Calculated properties

When SnZr2Se3Te2S (Cm) is calculated with LDA (remark: doubtful: it includes the strain energy of another functional's geometry), the energy of formation is -0.93 eV/atom.
When Li2Ge2Se3 (C2/m) is calculated with GGA-PBEsol, the energy of formation is -0.59 eV/atom.
When Ni4Te3SO4 (I4mm) (non-spin-polarized) is calculated with r²SCAN, the density of states within about 0.4 eV of the Fermi level is 0.653 states/eV per atom.
When Mg4SnTe4Se (Cm) is calculated with HSE, the energy of formation is -0.88 eV/atom.